## Gd3ScO (Pm-3m)
r2SCAN meta-GGA results
largest atomic magnetic moment: 7.12 μB
magnetization: 0.00 T
magnitude of the spin polarization at the Fermi level: 0.00 %
FM stabilisation energy against the most favourable competing order: -4 meV per magnetic atom